r2SCAN run on B substituting for Si at the Σ3 (112)[1-10] symmetric tilt grain boundary in diamond-cubic Si, substituting for Si 0.9 Å from the boundary plane, charge -1, one solute atom per 1.45 nm² (remark: not checked against measurements; no finite-size charge correction; its zero is rough, as the thin grains aren't like the bulk) finished: segregation energy from a substitutional site in bulk Si (negative if bound) = -0.05 eV